formula  symmetry  functional  remark  result
rhombohedral ordered AlP0.25As0.75  R3m, rhombohedral  PBEsol  -  hole effective mass (harmonic mean over directions) 0.272 m_e; G_H 40.93 GPa; Young's modulus (Voigt–Reuss–Hill average) 104.0 GPa; C11 138.3 GPa; C12 48.71 GPa
trigonal SrGeSeO6  P312, trigonal  r2SCAN  doubtful  hole effective mass (harmonic mean over directions) 4.798 m_e
cubic CdSr2TeO6  Fm-3m, cubic  r2SCAN  doubtful  hole effective mass (harmonic mean over directions) 1.292 m_e
Al2BN2P  Imm2  SCAN  -  hole effective mass (harmonic mean over directions) 0.463 m_e
monoclinic MgNb2O6 (magnesium metaniobate)  P2_1/c, monoclinic  PBEsol  doubtful  hole effective mass (harmonic mean over directions) 3.668 m_e
tetragonal HfSeH2  I4mm, tetragonal  WC  -  hole effective mass (harmonic mean over directions) 0.324 m_e
rhombohedral AgBa2P  R-3m, rhombohedral  LDA  -  hole effective mass (harmonic mean over directions) 0.854 m_e; G_H 13.73 GPa; Young's modulus (Voigt–Reuss–Hill average) 35.54 GPa; C11 49.96 GPa; C12 16.96 GPa
rhombohedral Al3In2AsP4  R3m, rhombohedral  PBEsol  -  hole effective mass (harmonic mean over directions) 0.262 m_e
trigonal GaPSiTe  P3m1, trigonal  r2SCAN+rVV10  -  hole effective mass (harmonic mean over directions) 0.354 m_e
monoclinic BiLaRbKSe4  P2/m, monoclinic  r2SCAN+D3(BJ)-ATM  doubtful  hole effective mass (harmonic mean over directions) 0.868 m_e
monoclinic Mg6TeS5  Cm, monoclinic  r2SCAN  doubtful  hole effective mass (harmonic mean over directions) 0.991 m_e
cubic AuCaSrP  F-43m, cubic  r2SCAN  -  hole effective mass (harmonic mean over directions) 0.160 m_e
trigonal InAg2LaO4  P-3m1, trigonal  r2SCAN  doubtful  hole effective mass (harmonic mean over directions) 2.896 m_e
monoclinic YAcRb2TeS3  Pm, monoclinic  PBEsol  -  hole effective mass (harmonic mean over directions) 0.500 m_e; G_H 20.82 GPa; Young's modulus (Voigt–Reuss–Hill average) 52.11 GPa; maximum zone-centre phonon frequency ω_max of the modelled cell 239.7 cm-1; mixing enthalpy with respect to P2/m Rb2AcYTe4 and P2/m Rb2AcYS4 14.97 meV per atom; Poisson's ratio ν_H in the Hill approximation 0.252
tetragonal CuLi2RbS2  I4/mmm, tetragonal  v2-sregTM  -  hole effective mass (harmonic mean over directions) 1.192 m_e
tetragonal K2SeCl4  I4/mmm, tetragonal  LDA (VWN)  doubtful  hole effective mass (harmonic mean over directions) 5.812 m_e
trigonal SrBaLi2As2  P-3m1, trigonal  WC  -  hole effective mass (harmonic mean over directions) 0.200 m_e
orthorhombic BiLi2K  Pmmn, orthorhombic  r2SCAN  -  hole effective mass (harmonic mean over directions) 0.255 m_e; maximum zone-centre phonon frequency ω_max of the modelled cell 379.6 cm-1
LuAl2N3  Imm2  r2SCAN  -  hole effective mass (harmonic mean over directions) 1.579 m_e
triclinic BiLi2RbBrCl5  P1, triclinic  PBEsol  doubtful  hole effective mass (harmonic mean over directions) 2.244 m_e
triclinic GaAlBeTe3Se  P1, triclinic  OFR2  -  hole effective mass (harmonic mean over directions) 0.312 m_e; mixing enthalpy with respect to P1 BeAl2Te3Se and P1 BeGa2Te3Se 1.937 meV per atom
monoclinic Al2InS3  C2/m, monoclinic  r2SCAN+D3(BJ)  -  hole effective mass (harmonic mean over directions) 1.281 m_e
trigonal ZrSrP2O8  P-3m1, trigonal  MS-PBEl  -  hole effective mass (harmonic mean over directions) 2.255 m_e
trigonal RhLiRbCsBr6  P3m1, trigonal  MN15-L  doubtful  hole effective mass (harmonic mean over directions) 2.878 m_e
tetragonal AlNbO4 (aluminum orthoniobate)  I4_1md, tetragonal  PBEsol  -  hole effective mass (harmonic mean over directions) 1.779 m_e; G_H 109.3 GPa; Young's modulus (Voigt–Reuss–Hill average) 281.2 GPa; C11 422.7 GPa; C12 47.82 GPa
CdGa4Sb4S  R3m  r2SCAN  -  hole effective mass (harmonic mean over directions) 0.078 m_e
tetragonal ordered Mg0.8Cd0.2Te  I-4m2, tetragonal  LDA  -  hole effective mass (harmonic mean over directions) 0.365 m_e
rhombohedral Ga2Cd2O5  R3m, rhombohedral  r2SCAN+D3(BJ)  doubtful  hole effective mass (harmonic mean over directions) 1.262 m_e
orthorhombic SnIr3Ti3Li3Si2  Imm2, orthorhombic  r2SCAN  doubtful  hole effective mass (harmonic mean over directions) 0.824 m_e
RbVOBr4  C2  HSE06  doubtful  hole effective mass (harmonic mean over directions) 2.898 m_e
orthorhombic CdBeSe2  Pna2_1, orthorhombic  r2SCAN  -  hole effective mass (harmonic mean over directions) 0.423 m_e; maximum zone-centre phonon frequency ω_max of the modelled cell 500.1 cm-1
rhombohedral RbGeP  R3m, rhombohedral  TASK  -  hole effective mass (harmonic mean over directions) 0.574 m_e